Calculated properties

cubic yttrium oxide, vacancy–Si complex (V<sub>O</sub>–Si<sub>Y</sub>), q = 0, S = 1/2, 6-fold coordinated Y site with a mean O–Y distance of 2.28 Å, approximate C1 symmetry | DD-PBE0 on HSE06 geometries (remark: this charge is never the stable one) | total spin population on the O atoms: 0.28 electrons | total spin population on the Si atoms: 0.42 electrons | total spin population on the Y atoms: 0.29 electrons
monoclinic zirconia (P2<sub>1</sub>/c, #14), Ta–Si complex (Ta<sub>Zr</sub>–Si<sub>Zr</sub>), 0 charge state, S = 1/2, symmetry close to C1 | r2SCAN on HSE06 geometries (remark: this charge is never the stable one) | total spin population on the O atoms: 0.33 electrons | total spin population on the Si atoms: 0.61 electrons | total spin population on the Ta atoms: 0.01 electrons | total spin population on the Zr atoms: 0.05 electrons
rutile SnO2 (P42/mnm), Sb on Sn's site next to Zn on Sn's site, charge 0, spin 1/2, about Cs symmetry | HSE06 hybrid DFT | total spin population on the O atoms: 1.02 electrons | total spin population on the Sb atoms: 0.00 electrons | total spin population on the Sn atoms: -0.01 electrons | total spin population on the Zn atoms: 0.00 electrons
anatase (titanium dioxide), Ti-site Zn (Zn<sub>Ti</sub>), defect charge -1, electron spin 1/2, point symmetry close to C_2v | r2SCAN on HSE06 geometries (remark: this charge is never the stable one) | total spin population on the O atoms: 1.06 electrons | total spin population on the Ti atoms: -0.06 electrons | total spin population on the Zn atoms: 0.00 electrons